Computed values

When Hf-site Ti neighboring Hf-site Al in ferroelectric orthorhombic hafnium dioxide (charge 0, spin 1/2, about C1 symmetry, nucleus: Hf with 7 O at 2.05 to 2.29 Å, 3.57 Å from the atom with the most spin) is calculated with HSE06 (remark: a lower, rearranged state exists; the electron may be partly the host's own), the net spin on the atom (in its Voronoi cell) is 0.000 electrons.
We ran HSE06 on In at a substitutional site neighboring Au at a substitutional site in silicon (charge 0, spin 1, about C3v symmetry, nucleus: Si with 4 Si at 2.35 to 2.36 Å, 7.73 Å from the atom with the most spin, mean of 6 alike) (remark: the ground state is unsure) and found that its net spin on the atom (in its Voronoi cell) is 0.012 electrons, its net s spin on the atom (in its PAW sphere) is 0.001 electrons, its net p spin on the atom (in its PAW sphere) is 0.005 electrons and its net d spin on the atom (in its PAW sphere) is 0.001 electrons.